## amorphous Al2O3 surface bearing 7.2 OH groups per nm², reaction O-H* + Hf(MeCp)2Me2 → O-Hf(MeCp)2Me* + CH4 (Hf(MeCp)2Me2 = dimethylbis(methylcyclopentadienyl)hafnium), cell footprint 2.22 nm²
r2SCAN+rVV10 results
remark: this method missed its lab check on barriers; one patch of a glass that a learned potential made; the slab has a lower form
transition-state energy relative to the separated reactants: -0.78 eV

## amorphous SiO2 with 4.1 OH per nm², reaction [CHO2]* + HfCp(NMe2)3 → NMe2* + [CHO2]Hf(C5H5)(NMe2)2 (HfCp(NMe2)3 = (cyclopentadienyl)tris(dimethylamido)hafnium) at a full inhibitor layer of HCOOH (bound by HCOOH + OH* → CHO2* + H2O; 4.1 per nm²), 1.45 nm² cell
HSE06-D3(BJ)//r2SCAN+rVV10 results
remark: not checked against measurements; one patch of a glass that a learned potential made; the slab has a lower form
transition-state energy relative to the separated reactants: 0.99 eV
energy barrier with respect to the adsorbed state: 1.68 eV
adsorbed-product state energy with respect to the isolated reactants: -0.11 eV
energy of the separated products relative to the separated reactants: -0.63 eV

## Cu(111) (clean surface), reaction [C6H5N]H* + Hf(NO3)4 → [C6H5N]Hf(NO3)3* + HNO3 at a full inhibitor layer of aniline (bound by aniline → C6H6N* + ½ H2; 5.4 per nm²), cell footprint 1.48 nm²
optB88-vdW//r2SCAN+rVV10 results
remark: not checked against measurements; a lower path may exist; from a constrained structure, not a true saddle
transition-state energy relative to the separated reactants: 7.53 eV
energy barrier with respect to the adsorbed state: 8.20 eV

## W(110) (clean surface), reaction Ru(EtCp)2 → Ru(EtCp)* + EtCp* (Ru(EtCp)2 = bis(ethylcyclopentadienyl)ruthenium) at a full inhibitor layer of bis(dimethylamino)dimethylsilane (bound by SiMe2(NMe2)2 → SiC4H12N* + C2H6N*; 1.3 per nm²), cell footprint 1.48 nm²
rev-vdW-DF2//r2SCAN+rVV10 results
remark: not checked against measurements; from a constrained structure, not a true saddle; the inhibitors move aside, over an unknown barrier
transition-state energy relative to the separated reactants: 2.12 eV
energy barrier with respect to the adsorbed state: 2.75 eV
ΔETS = ETS(with inhibitor) − ETS(without inhibitor), best site on each surface: 5.00 eV

## NH2/NH-terminated amorphous Si3N4 (4.3 NH2/nm², 4.3 NH/nm²), reaction N-H* + Ru(tmm)(CO)3 → N-Ru(CO)3(tmm·H)* (Ru(tmm)(CO)3 = tricarbonyl(trimethylenemethane)ruthenium) at a full inhibitor layer of butyltrihydroxysilane (bound by Si(nBu)(OH)3 + NH2* → SiC4H11O3* + NH3; 3.4 per nm²), less one molecule per cell,, cell footprint 1.16 nm²
ωB97M-V//r2SCAN+rVV10 results
remark: not checked against measurements; its edge-sharing tetrahedra may be unusually reactive; one patch of a glass that a learned potential made; the reference layer relaxed to a lower form; the slab has a lower form
transition-state energy relative to the separated reactants: 1.33 eV
energy barrier with respect to the adsorbed state: 2.13 eV
ΔETS = ETS(with inhibitor) − ETS(without inhibitor), best site on each surface: 0.78 eV
adsorbed-product state energy with respect to the isolated reactants: 0.47 eV

## bare Ru(0001), reaction [C6H17N2Si]* + HfCp2Cl2 → Cl* + [C6H17N2Si]Hf(C5H5)2Cl* (HfCp2Cl2 = dichlorobis(cyclopentadienyl)hafnium) at a full inhibitor layer of bis(dimethylamino)dimethylsilane (bound by SiMe2(NMe2)2 → SiC6H17N2* + ½ H2; 1.9 per nm²), 1.57 nm² cell
rev-vdW-DF2//r2SCAN+rVV10 results
remark: not checked against measurements; from a constrained structure, not a true saddle; the true top may be higher
transition-state energy relative to the separated reactants: 1.50 eV
energy barrier with respect to the adsorbed state: 2.07 eV

## hydroxylated m-ZrO2(-111) surface (4.5 bridging OH/nm²), reaction O-[C5H13O2Si]* + MoO2Cl2 → O-MoOCl2(O[C5H13O2Si])* at a full inhibitor layer of trimethoxy(propyl)silane (bound by Si(nPr)(OMe)3 + H* → SiC5H13O2* + CH4O; 2.3 per nm²), cell footprint 1.33 nm²
optB88-vdW//r2SCAN+rVV10 results
remark: not checked against measurements; from a constrained structure, not a true saddle; the true top may be higher
transition-state energy relative to the separated reactants: 0.50 eV
energy barrier with respect to the adsorbed state: 0.88 eV

## bare (100) face of TiN, reaction [C4H9S]* + SiH2I2 → I* + [C4H9S]SiH2I* at a full inhibitor layer of butanethiol (bound by BuSH → C4H9S* + ½ H2; 5.6 per nm²), less one molecule per cell,, cell footprint 1.78 nm²
r2SCAN+rVV10 results
remark: not checked against measurements; other bonds change too; the reference layer relaxed to a lower form
transition-state energy relative to the separated reactants: 0.90 eV
energy barrier with respect to the adsorbed state: 1.31 eV
adsorbed-product state energy with respect to the isolated reactants: 0.20 eV

## amorphous HfO2 surface bearing 6.7 OH groups per nm², reaction O-H* + HfCpCl3 → O-HfCl3* + CpH (HfCpCl3 = trichloro(cyclopentadienyl)hafnium) at a full inhibitor layer of (dimethylamino)trimethylsilane (bound by SiMe3(NMe2) + H* → SiC3H9* + C2H7N; 2.5 per nm²), cell footprint 1.19 nm²
r2SCAN+rVV10 results
remark: not checked against measurements; one patch of a glass that a learned potential made
transition-state energy relative to the separated reactants: 0.93 eV
energy barrier with respect to the adsorbed state: 1.69 eV
ΔETS = ETS(with inhibitor) − ETS(without inhibitor), best site on each surface: 2.17 eV
adsorbed-product state energy with respect to the isolated reactants: -0.19 eV
energy of the separated products relative to the separated reactants: -0.22 eV

## Mo(110) (clean surface), reaction [C6H17N2Si]* + Mo(MeCp)(CO)2(NO) → [C6H17N2Si]Mo(MeCp)(CO)(NO)* + CO (Mo(MeCp)(CO)2(NO) = dicarbonyl(methylcyclopentadienyl)(nitrosyl)molybdenum) at a full inhibitor layer of bis(dimethylamino)dimethylsilane (bound by SiMe2(NMe2)2 → SiC6H17N2* + ½ H2; 2.0 per nm²), cell footprint 1.54 nm²
optB88-vdW//r2SCAN+rVV10 results
remark: not checked against measurements; an unconfirmed saddle
transition-state energy relative to the separated reactants: 1.43 eV
energy barrier with respect to the adsorbed state: 2.29 eV

## Cu2O(100) with 5.6 bridging OH per 100 Å² (model for the native oxide on copper), reaction [C2H5O]* + Hf(NMe2)4 → NMe2* + [C2H5O]Hf(NMe2)3 (Hf(NMe2)4 = tetrakis(dimethylamido)hafnium) at a full inhibitor layer of ethanol (bound by EtOH + OH* → C2H5O* + H2O; 5.6 per nm²), less one molecule per cell,, cell footprint 1.43 nm²
rev-vdW-DF2//r2SCAN+rVV10 results
remark: not checked against measurements; from a constrained structure, not a true saddle
transition-state energy relative to the separated reactants: 2.17 eV
energy barrier with respect to the adsorbed state: 2.73 eV

## organosilicate glass (SiCOH) with CH3/Si = 2/3 (Si27C18O45H54 model), reaction Si-O + H2 → Si-H + H-O of one molecule with one Si-O bond, scissile bond 1.63 Å, one site picked for low product energy, Si reaction center bound to 3 O and 1 C, departing O bound to 2 Si at 140° from the scissile bond
r2SCAN+rVV10 results
remark: barely checked against measurements; the glass is a bond-switching model; probably about 0.2 eV too low, to judge by coupled cluster on molecules
energy of the transition state with respect to the separated reactants (free molecule and glass): 2.47 eV
activation energy relative to the molecule's lowest-energy state next to the bond: 2.56 eV